Compound & System & Functional & Remark & net Mo GPC at 400 °C [atoms/nm²] \\
\hline
thermal-mode ALD Mo on Mo(110) (precursor: MoO₂Br₂, co-reactant: CH₃CH₂OH) & doses: 10 Pa for 2 s then 100 Pa for 10 s, with 5 s purges & a mean-field microkinetic model on r2SCAN+rVV10//rev-vdW-DF2 (worse than guessing on published processes) & this model missed its lab check; saturation is unsure, as dense layers rebuild the surface; no growth of Mo, with solid MoO2 favoured; that may be false, as this functional puts deposition too far uphill & 0.00 \\